Computed values

* rhombohedral Hf2W2C3 (R-3m): WC density of states within about 0.2 eV of the Fermi level 0.473 states/eV per atom
* monoclinic Pt3PdGe2Si2 (Pm): LDA density of states within about 0.2 eV of the Fermi level 0.252 states/eV per atom
* monoclinic IrCoNi2Si4 (Pm), lattice fixed to that of IrPtNi2Si4: PBEsol density of states within about 0.2 eV of the Fermi level 0.358 states/eV per atom
* hexagonal NbPI (P-6m2), at 0.5 GPa: rev-vdW-DF2 density of states within about 0.2 eV of the Fermi level 0.914 states/eV per atom
* MoTaSe4, freestanding sheet: r²SCAN density of states within about 0.2 eV of the Fermi level 0.522 states/eV per atom
* tetragonal Sn2CdZnO4 (P4/mmm): PBE density of states within about 0.2 eV of the Fermi level 0.189 states/eV per atom
* cubic RhPtCuAl (F-43m), at 3 GPa: PBEsol density of states within about 0.2 eV of the Fermi level 0.679 states/eV per atom, mean Fermi velocity 4.031 10⁵ m/s
* L10 AuCu (P4/mmm): LDA density of states within about 0.2 eV of the Fermi level 0.296 states/eV per atom, mean Fermi velocity 9.323 10⁵ m/s, Drude plasma energy (mean over directions) 7.968 eV, Drude plasma energy (in the basal plane) 7.890 eV, Drude plasma energy (along c) 8.122 eV, resistivity times mean free path, ρλ (mean over directions) 8.704 10⁻¹⁶ Ω m²
* tetragonal ZrBrCl (P4/nmm): optB86b-vdW density of states within about 0.2 eV of the Fermi level 1.565 states/eV per atom
* trigonal LiFeS2 (P-3m1), under +3.6% shear between [0001] and [1-100]: LDA density of states within about 0.2 eV of the Fermi level 0.887 states/eV per atom, mean Fermi velocity 1.422 10⁵ m/s, spin polarisation near the Fermi level -77.54 %, largest spin moment on one atom 0.851 μB, energy relative to the unstrained cell 2.601 meV/atom, shear stress 1.710 GPa
* Zintl phase NaIn: LDA+SOC density of states within about 0.2 eV of the Fermi level 0.271 states/eV per atom, mean Fermi velocity 6.938 10⁵ m/s
* cubic S (Pm-3m): PBE+D3(BJ) density of states within about 0.2 eV of the Fermi level 0.450 states/eV per atom, shear modulus (Hill average) 19.40 GPa, Young's modulus (Hill average) 54.42 GPa, elastic constant C11 141.7 GPa, elastic constant C12 68.62 GPa, elastic constant C44 12.33 GPa; vs experiment: S (Fddd): Young's modulus 19.5 GPa; S (orthorhombic, Fddd): shear modulus 5.3 GPa (single crystal, 298 K, isotropic aggregate value)
* PtTe2 (P-3m1): LDA density of states within about 0.2 eV of the Fermi level 0.412 states/eV per atom, mean Fermi velocity 5.879 10⁵ m/s
* orthorhombic Ca2AgSn (Amm2), +2.4% biaxial strain in (100), no Poisson relaxation: revPBE (remark: doubtful: the k-mesh, or the interpolation on it, may be too coarse) density of states within about 0.2 eV of the Fermi level 0.557 states/eV per atom, mean Fermi velocity 4.269 10⁵ m/s
* hexagonal NbMoPt6 (P-6m2), -1% strain applied along the [0001] axis: r²SCAN+rVV10 density of states within about 0.2 eV of the Fermi level 0.551 states/eV per atom
* orthorhombic FeCoPtNi (Pmmm): vdW-DF-cx density of states within about 0.2 eV of the Fermi level 0.735 states/eV per atom, mean Fermi velocity 3.646 10⁵ m/s, spin polarisation near the Fermi level -38.07 %, largest spin moment on one atom 2.838 μB
* Ta2Nb3As5 (C2/m): r²SCAN density of states within about 0.2 eV of the Fermi level 0.544 states/eV per atom
* orthorhombic InAu2Sb3 (Imm2): SCAN density of states within about 0.2 eV of the Fermi level 0.415 states/eV per atom
* VNbO4 (I-4m2): PBEsol density of states within about 0.2 eV of the Fermi level 0.579 states/eV per atom, spin polarisation near the Fermi level 89.84 %, largest spin moment on one atom 1.650 μB
* WRu (P4/mmm), on the lattice of NbRu: RPBE density of states within about 0.2 eV of the Fermi level 1.538 states/eV per atom, mean Fermi velocity 3.707 10⁵ m/s
* rhombohedral In2PSb (R3m), at 8 GPa: r²SCAN density of states within about 0.2 eV of the Fermi level 0.017 states/eV per atom
* LiHgH2 (P4/mmm), at 10 GPa: PBEsol density of states within about 0.2 eV of the Fermi level 0.125 states/eV per atom
* Ta3NbS8, freestanding sheet: LDA density of states within about 0.2 eV of the Fermi level 0.714 states/eV per atom
* orthorhombic InGaNSb (Pmc21), +2% strain applied along the [001] axis: r²SCAN density of states within about 0.2 eV of the Fermi level 0.098 states/eV per atom, energy relative to the unstrained cell 3.406 meV/atom, uniaxial stress, positive in tension 2.596 GPa